Calculated properties

At the PBEsol level, Al$_{2}$RhRu$_{2}$Ta [P4mm] shows a volume per atom of 14.1 Å^3/atom.